{"compound": "amorphous SiO2 with 2.1 OSiMe3 and 2.1 OH per nm²", "system": "O atom (in CH2O2; bonded to C, and to Si of the surface) of reacted HCOOH (turned into C2H5O2 (with CH3 from the slab, on Si)), θ = 0.69 nm⁻²", "method": "r2SCAN ΔSCF on r2SCAN+rVV10 geometries", "remark": "not checked against measurements; one small patch, and a learned potential made the glass; the surface is metastable, as it has a lower form; other products may be lower", "ΔBE(O 1s) vs. O bonded to C in HCOOH(g) [eV]": -2.23, "initial-state component of the O 1s binding energy shift with respect to O bound to C in gaseous HCOOH [eV]": -0.76, "O 1s core-level shift minus its initial-state part, relative to O bonded to C in gas-phase HCOOH [eV]": -1.47}
{"compound": "rhombohedral CaSi2 (calcium silicide)", "space_group": "No. 166", "system": "native calcium interstitial", "method": "r2SCAN + defect scattering theory", "remark": "not checked against measurements", "isotropic average of the dilute-limit defect resistivity per at.% [μΩ cm per at.%]": 29.0, "a-axis residual resistivity per atomic percent in the dilute limit [μΩ cm per at.%]": 24.0, "dilute-limit defect resistivity per at.% for current along c [μΩ cm per at.%]": 38.8}
{"compound": "oxygen–gold neutral-atom pair in isolation", "system": "lowest state found, E(AB) − E(A) − E(B)", "method": "scalar-relativistic LDA", "remark": "not checked against measurements", "interatomic potential at 0.2 Å [eV]": 9857.9, "interatomic potential at 0.25 Å [eV]": 6095.0, "interatomic potential at 0.3 Å [eV]": 3942.2, "interatomic potential at 0.35 Å [eV]": 2637.6, "interatomic potential at 0.4 Å [eV]": 1833.1, "interatomic potential at 0.45 Å [eV]": 1313.3}
{"compound": "monoclinic InGaZnO4 (indium gallium zinc oxide)", "space_group": "No. 10", "system": "iron on the gallium site, Ga and Zn ordered in rows, charge +1, spin 2, about Cs symmetry, nucleus: O with 1 Fe at 1.83 Å and 2 Zn at 2.00 Å, 1.83 Å from the atom with the most spin", "method": "r2SCAN on HSE06 geometries", "remark": "the sign means little, as η is near 1", "oxygen-17 quadrupole coupling constant (QCC) [MHz]": -3.46}
{"compound": "the aqueous cleavage of the In-O bond of In(OH)2(H2O)-OZn(OH)(H2O)2 (a cluster model of an oxide of In, Ga, Zn or Sn, such as IGZO or ITO) by HF2⁻", "system": "3 further explicit waters, etchant at 1 mol/L, a path on which the metal first binds the new group", "method": "PBE0-D3(BJ)/SMD//B3LYP-D4", "remark": "this method missed its lab check; includes the metal's uptake of water; the metal may hold too few waters; forms with a further bridge, which can be much lower, were left out", "Gibbs free energy of the reactant complex relative to the separated reactants at 25 °C [kJ mol⁻¹]": -16.1, "G_rel of the 1st TS (forming In–F bond, 25 °C, zero at separated reactants) [kJ mol⁻¹]": 6.9, "ΔG for forming the first intermediate, with the bond unbroken and a new non-water ligand on the metal, from the separate reactants at 25 °C [kJ mol⁻¹]": -33.3, "free energy of the second transition state (formation of the In–F bond) relative to the isolated reactants at 25 °C [kJ mol⁻¹]": -8.7, "free energy of intermediate 2, with the bond unbroken and a new non-aqua ligand on the metal centre, relative to the isolated reactants at 25 °C [kJ mol⁻¹]": -38.1, "Gibbs energy ΔG of transition state 3 (involving 2 hydrogen transfers) at 25 °C referenced to the reactants at infinite separation [kJ mol⁻¹]": -12.0}
{"compound": "aluminum–argon neutral-atom pair in isolation", "system": "lowest state found, E(AB) − E(A) − E(B)", "method": "scalar-relativistic Hartree-Fock", "remark": "not checked against measurements", "interatomic potential at 0.9 Å [eV]": 108.6, "interatomic potential at 1 Å [eV]": 77.09, "interatomic potential at 1.1 Å [eV]": 53.77, "interatomic potential at 1.2 Å [eV]": 36.86, "interatomic potential at 1.3 Å [eV]": 25.13, "interatomic potential at 1.4 Å [eV]": 17.20}
{"compound": "one Cu adatom on free-standing monolayer 1H-MoS2 carrying a columnar O double substitution of S", "system": "saddle-point geometry for through-sheet diffusion", "method": "r2SCAN+rVV10", "sheet distortion energy (E_dist) [eV]": 6.34}
{"compound": "Ir(cyclo[CCHCHCHCH])(C2H4)2 adsorbed on Si-terminated IrSi(011) (axes b < a < c)", "method": "r2SCAN+rVV10//rev-vdW-DF2", "remark": "the same calculation in rev-vdW-DF2 missed its lab check", "ΔE_f (vs. Ir(s), CH4(g), H2(g)) [eV]": 9.29}
{"compound": "amorphous In-Ga-Zn oxide (In:Ga:Zn = 1:1:2)", "system": "In atom (bonded to 6 O; 3.62 Å from the defect) at interstitial H (charge -1; as H on metal; nearest metals In at 1.8 Å, In at 2.0 Å, In at 2.9 Å, Zn at 3.0 Å and Zn at 3.0 Å)", "method": "r2SCAN", "remark": "such values missed their lab check, which had only other elements; a learned potential made the glass; usually not the lowest form at this charge; includes a lasting rearrangement of the glass; the sign means little, as η is near 1", "C_Q (e²qQ/h) of ¹¹⁵In [MHz]": -367, "η_Q": 0.90}
{"compound": "polar orthorhombic (Pca21) HfO2 with Eu on 12.5% of the cation sites and compensating vacancies on 3.12% of the O sites", "system": "fully relaxed, one Hf28Eu4O62 special quasirandom structure (SQS), single-domain, x_1 along the long axis and x_3 along P, with P referenced to fluorite", "method": "PBEsol", "remark": "not checked against measurements", "piezoelectric tensor component d33 [pm/V]": -1.3, "piezoelectric tensor component d31 [pm/V]": 2.6, "piezoelectric tensor component d32 [pm/V]": -3.3, "piezoelectric tensor component d15 [pm/V]": 5.4, "piezoelectric tensor component d24 [pm/V]": 9.4, "d33,f of a substrate-clamped film along the c axis [pm/V]": -1.72}
{"compound": "clean platinum (111) surface", "system": "reaction AcOH → OAc* + H* (by O-H scission; AcOH = acetic acid), 1.07 nm² supercell", "method": "rev-vdW-DF2//r2SCAN+rVV10", "remark": "not checked against measurements; its electronic state is in doubt", "ΔE_r for forming the adsorbed products from the non-interacting reactants [eV]": -0.61}
{"compound": "gas-phase reaction VMe4 + NH3 → VMe3(NH2) + CH4", "method": "ωB97M-V//PBE0-D3(BJ)", "remark": "not checked against measurements; the barrier from the reactants' complex may be much higher", "enthalpy of activation at 298 K (one step, relative to separated reactants) [kJ mol⁻¹]": 72.9, "activation Gibbs energy ΔG‡ at 298 K and 1 bar for a single step, with separated reactants as the zero of energy [kJ mol⁻¹]": 119, "activation Gibbs energy ΔG‡ at 500 K and 1 bar for a single step, with separated reactants as the zero of energy [kJ mol⁻¹]": 150, "activation Gibbs energy ΔG‡ at 700 K and 1 bar for a single step, with separated reactants as the zero of energy [kJ mol⁻¹]": 182}
{"compound": "AlCl(AsH3) + Cl⁺ + 2e⁻ channel in the electron ionization of gas-phase AlCl2(AsH3)", "method": "ωB97M-V//ωB97X-D3(BJ)", "remark": "not checked against measurements", "0 K thermochemical limit for the reaction [eV]": 16.11}
{"compound": "freestanding corundum-type Al2O3 (α phase, R-3c) nanosheet with (01-12) faces and a thickness of 7 cation layers", "system": "4.8 x 4.8 x 13.0 Å reference cell for hkl, uncovered surfaces", "method": "one-shot HSE06 on r2SCAN+rVV10 orbitals and geometries", "remark": "not checked against measurements; the k-mesh can miss a band edge", "ionisation energy on the higher-vacuum-level side [eV]": 8.55, "surface ionization potential on the side where the vacuum level lies lower [eV]": 6.66, "electron affinity (EA) at the higher-vacuum-level face [eV]": 3.49, "electron affinity relative to the lower of the film's two vacuum levels [eV]": 1.60, "computed bandgap energy (counting any surface states) [eV]": 5.06}
{"compound": "S at the Σ5 [001] symmetric tilt grain boundary with (210) boundary plane in fcc Rh", "system": "interstitial site, solute coverage 6.19 atoms/nm²", "method": "PBEsol + Landauer transport", "remark": "the same calculation in r2SCAN missed its lab check on pure metals' clean boundaries; the solute changed the boundary's structure; may not be converged", "increase in resistance-area product over the clean boundary [fΩ m²]": 0.528, "resistance-area product [fΩ m²]": 0.846, "electron reflection coefficient R (mean) [%]": 66.4, "areal Landauer conductance [×10¹⁵ S/m²]": 0.7855}
{"compound": "H atom adsorbed on an otherwise clean β-Si3N4(0001) slab", "system": "θ = 0.67 nm⁻²", "method": "HSE06-D3//r2SCAN+rVV10", "remark": "not checked against measurements; the surface is metastable, as it has a lower form", "binding energy to the surface (negative if bound) [eV]": -3.34, "E_ads (vs. ½ H2) [eV]": -1.08}
{"compound": "nitrogen at the Σ13 (320) symmetric tilt boundary about the [001] axis in fcc copper", "system": "interstitial site, solute coverage 4.34 atoms/nm²", "method": "LAK + Landauer transport", "remark": "the same calculation in r2SCAN missed its lab check on pure metals' clean boundaries; may not be converged", "increase in resistance-area product over the clean boundary [fΩ m²]": 0.657, "resistance-area product [fΩ m²]": 0.777, "electron reflection coefficient R (mean) [%]": 47.5, "areal Landauer conductance [×10¹⁵ S/m²]": 0.6110}
{"compound": "germanium–lead neutral-atom pair in isolation", "system": "lowest state found, head-on (180° c.m. scattering), c.m. energies", "method": "scalar-relativistic PBE0", "remark": "not checked against measurements; lacks spin-orbit coupling, which matters here", "minimum internuclear distance at a collision energy of 1 eV [Å]": 1.964, "minimum internuclear distance at a collision energy of 3 eV [Å]": 1.856, "minimum internuclear distance at a collision energy of 10 eV [Å]": 1.659, "minimum internuclear distance at a collision energy of 30 eV [Å]": 1.432, "minimum internuclear distance at a collision energy of 100 eV [Å]": 1.167}
{"compound": "vacuum-separated ZrO2 (101) slab containing 5 cation planes and constructed from the tetragonal structure (space group P42/nmc)", "system": "planes indexed using lattice constants 3.6, 3.6, 5.2 Å, after adsorption of 3 HCl on each face of the 45 Å² cell", "method": "r2SCAN+rVV10", "remark": "not checked against measurements", "average bond distance of surface chlorine coordinated by 1 cation [Å]": 2.50, "mean q_Bader of surface Cl bound to 1 cation [e]": -0.66, "mean surface M–(μ_2-Cl) bond distance [Å]": 2.67, "mean Bader charge q_B of μ_2-Cl at the surface [e]": -0.69, "mean surface M–(μ_3-O) bond distance [Å]": 2.11, "mean Bader charge q_B of μ_3-O at the surface [e]": -1.30}
{"compound": "gas-phase dissociative electron attachment e⁻ + Zn(CH2Ph)Cl → Zn(CH2Ph) + Cl⁻", "method": "r2SCAN-D4//ωB97X-D3(BJ)", "remark": "not checked against measurements", "0 K thermochemical limit for the reaction [eV]": 0.92}
{"compound": "H-covered Ge(001)-2×1", "system": "reaction BCl3(g) + H* → BCl2* + HCl(g) (exchange with a surface group; the two bonds swap partners) at a surface Ge atom, 2.56 nm² surface cell", "method": "HSE06-D3(BJ)//r2SCAN+rVV10", "remark": "not checked against measurements", "transition-state energy relative to the adsorbed state [eV]": 1.40, "apparent barrier referenced to separated reactants [eV]": 0.97, "E_a,rev (from adsorbed products) [eV]": 0.83, "overall barrier height, largest energy difference between any state and a later, higher one, counting desorption [eV]": 1.40}
{"compound": "clean tungsten (110) surface", "system": "reaction [S]* + TaCl5 → Cl* + [S]TaCl4* at a full inhibitor layer of butanethiol (bound by BuSH → C4H9* + S* + ½ H2; 2.7 per nm²), 1.48 nm² supercell", "method": "r2SCAN+rVV10", "remark": "not checked against measurements; the separated products may be too high", "reaction energy to the fully separated products, referenced to the separated reactants [eV]": 3.40}
{"compound": "Langmuir–Hinshelwood step SiCH3* + H* → CH4* + Si* on Co/Si-terminated CoSi(100)", "method": "harmonic transition-state theory on rev-vdW-DF2", "remark": "this method missed its lab check on barriers", "base-10 logarithm of the per-site forward rate constant in s⁻¹ at 200 °C and unit coverages": -3.3, "base-10 logarithm of the per-site forward rate constant in s⁻¹ at 300 °C and unit coverages": -0.4, "base-10 logarithm of the per-site forward rate constant in s⁻¹ at 400 °C and unit coverages": 1.7, "log10(k_rev/s⁻¹) at 300 °C, per site at unit coverages": -1.1}
{"compound": "gas-phase reaction SbCl3(OMe2) → SbCl3 + Me2O", "method": "PBE0-D3(BJ)", "remark": "not checked against measurements; a ligand is only loosely held", "BDE at 298 K [kJ mol⁻¹]": 34.1, "reaction entropy at 298 K and 1 bar [J/(mol K)]": 138}
{"compound": "gaseous TiOF2", "system": "name: difluorooxotitanium", "method": "ωB97M-V//ωB97X-D3(BJ)", "remark": "not checked against measurements", "IE_ad [eV]": 11.48, "VEA [eV]": 1.60, "adiabatic electron affinity [eV]": 1.92, "vertical detachment energy of the anion [eV]": 2.27}
{"compound": "gas-phase DI channel e⁻ + InHFCl → 2e⁻ + InFCl⁺ + H", "method": "PBE0-D3(BJ)//ωB97X-D3(BJ)", "remark": "not checked against measurements", "0 K thermochemical limit for the reaction [eV]": 11.28}
{"compound": "gas-phase reaction GeMe3(OH) → GeMe3 + OH", "method": "a collision-limit estimate on ωB97M(2)//PBE0-D3(BJ)", "remark": "not checked against measurements", "upper limit of log10 k∞ (k∞ in s⁻¹) at 200 °C": -32.2, "upper limit of log10 k∞ (k∞ in s⁻¹) at 300 °C": -23.5, "upper limit of log10 k∞ (k∞ in s⁻¹) at 400 °C": -17.5}
{"compound": "wz-AlN:B,Lu with 16.7% B and 16.7% Lu as percentages of all cation sites", "system": "zero stress, one Al32B8Lu8N48 special quasirandom structure (SQS)", "method": "HSE06", "remark": "the same calculation in r2SCAN+rVV10 missed its lab check", "high-frequency dielectric constant perpendicular to the c axis": 4.67, "electronic dielectric constant along [0001]": 4.79}
{"compound": "gallium zinc oxide (amorphous, 2 Ga per 1 Zn)", "system": "Ga atom (with a share of the trapped electrons; neighbours O at 1.88, 1.92 and 1.93 Å; nearest metal Zn at 2.35 Å; 3.33 Å from the defect) at interstitial H (charge -1; as a hydroxyl; nearest metals Ga at 2.4 Å, Zn at 2.4 Å, Ga at 2.7 Å, Ga at 2.9 Å and Ga at 2.9 Å)", "method": "HSE06 ΔSCF on r2SCAN geometries", "remark": "not checked against measurements; a learned potential made the glass; metals trap two of the electrons, and in HSE06 such forms are almost never as stable as charge +1; includes a lasting rearrangement of the glass; without the cell's charged background, about 0.2 eV higher per unit of positive charge", "XPS chemical shift ΔE_b of the Ga 2p level relative to its mean in the defect-free film [eV]": -0.84}
{"compound": "gas-phase reaction Ru(dmbd)(CO)2 + SiH3NHSiH3 → RuH(N(SiH3)2)(dmbd)(CO)2", "system": "second reactant: a molecular model of an imide bridge; surface modeled: silicon nitride; dmbd: 2,3-dimethylbutadiene", "method": "transition-state theory with Eckart tunneling on PBE0-D3(BJ)//ωB97X-D3(BJ)", "remark": "not checked against measurements", "base-10 logarithm of the limiting high-pressure rate constant k_∞ in cm³ molecule⁻¹ s⁻¹ at 100 °C": -24.9, "base-10 logarithm of the limiting high-pressure rate constant k_∞ in cm³ molecule⁻¹ s⁻¹ at 200 °C": -23.2, "base-10 logarithm of the limiting high-pressure rate constant k_∞ in cm³ molecule⁻¹ s⁻¹ at 300 °C": -22.0, "base-10 logarithm of the limiting high-pressure rate constant k_∞ in cm³ molecule⁻¹ s⁻¹ at 400 °C": -21.1}
{"compound": "single Ti adatom at a type-A step edge (square microfacet) of Ni(111)", "method": "transition-state theory on RPBE", "remark": "the same calculation in r2SCAN+rVV10 missed its lab check on barriers; only a scale, as the barrier is under 3 kT", "Γ_hop per path on the terrace at 250 °C [s⁻¹]": 2.8e+11, "Γ_hop per path on the terrace at 400 °C [s⁻¹]": 4.8e+11}
{"compound": "Ge-doped InP (F-43m, 7.3×10²⁰ cm⁻³, 3.7% of P sites substituted)", "system": "periodic dopant array, charge state q = 0, cell fixed to the undoped r2SCAN+rVV10 lattice, no SOC", "method": "TASK on r2SCAN geometries", "remark": "not checked against measurements", "E_VBM − E_F (pristine host, rigid bands, equal hole concentration) [eV]": 0.205, "density of states at the Fermi energy for a rigid-band model of the pristine host with equal hole density [per eV per cm³]": 5.5e+21}